First-principles data

DFT-r2SCAN gives a copper-for-palladium substitution (CuPd) in orthorhombic palladium monosilicide (1 out of 16) an electronic density of states near the Fermi level (within about 0.4 eV) of 0.273 states/eV per atom.